First-principles data

* Rb2NaCrOF5 [Fmm2, #42]: r²SCAN+U shifted to the HSE06 gap refractive index n along [100] at λ = 589 nm 1.55, n (E ∥ b, λ = 589 nm) 1.53, index of refraction for c-polarized light (589 nm) 1.72
* PaO2F [P3m1, #156]: r²SCAN shifted to the HSE06 gap index of refraction at 589 nm for light polarized perpendicular to the c-axis 2.01, index of refraction for c-polarized light (589 nm) 2.20
* TlCdVCl6 [C2/c, #15]: r²SCAN+U+rVV10 shifted to the HSE06 gap refractive index at 589 nm in a direction 37° from the a axis 1.91, n (E ∥ b, λ = 589 nm) 1.94, n(589 nm) at 37° from c 1.96
* C4H2P2OCl4 [P-421m, #113]: r²SCAN+rVV10 shifted to the HSE06 gap index of refraction at 589 nm for light polarized perpendicular to the c-axis 1.85, index of refraction for c-polarized light (589 nm) 1.87
* Ba2Ti3S8 [C2/m, #12]: r²SCAN+rVV10 shifted to the HSE06 gap refractive index at 589 nm in a direction 4° from the a axis 3.04, n (E ∥ b, λ = 589 nm) 3.53, refractive index at 589 nm approximately along c* 3.95
* RbKAu4As2 [I-4]: r²SCAN+rVV10 shifted to the HSE06 gap index of refraction at 589 nm for light polarized perpendicular to the c-axis 3.22, index of refraction for c-polarized light (589 nm) 6.06
* Na2Si2S5 [Cmcm]: r²SCAN shifted to the HSE06 gap refractive index n along [100] at λ = 589 nm 2.12, n (E ∥ b, λ = 589 nm) 2.10, index of refraction for c-polarized light (589 nm) 2.09
* C14H18Br2N2Pd [P-1]: r²SCAN+rVV10 shifted to the HSE06 gap refractive index at 589 nm in a direction 22° from the a axis 1.78, refractive index at 589 nm for light polarized at 47° to b 1.87, refractive index at 589 nm for light polarized at 45° to b 1.93
* CaCu2O4 [I41/a, #88]: r²SCAN shifted to the HSE06 gap index of refraction at 589 nm for light polarized perpendicular to the c-axis 2.64, index of refraction for c-polarized light (589 nm) 3.37
* Ag2MoO5 [C2/c, #15]: r²SCAN shifted to the HSE06 gap n(589 nm) at 7° from c 1.60, n (E ∥ b, λ = 589 nm) 2.53, refractive index at 589 nm nearly normal to the bc plane 3.20
* FeTeBr7 [P1, #1]: r²SCAN+U+rVV10 shifted to the HSE06 gap refractive index at 589 nm for light polarized at 39° to b 2.34, n(589 nm) at 23° from c 2.38, refractive index at 589 nm in a direction 30° from the a axis 2.41
* TiO2 [Pnma]: r²SCAN shifted to the HSE06 gap refractive index n along [100] at λ = 589 nm 2.00, n (E ∥ b, λ = 589 nm) 1.95, index of refraction for c-polarized light (589 nm) 1.97; vs measured: TiO2 (rutile, P42/mnm): refractive index = 2.9 (at 589 nm, along c, synthetic); TiO2 (tetragonal): refractive index = 2.584 (single crystal, at 633 nm, in the basal plane)